{"formula": "Ba3Ti3O6(BO3)2", "sg": "P-62m", "xc": "r2SCANh", "calculated VBM–CBM gap [eV]": 3.51}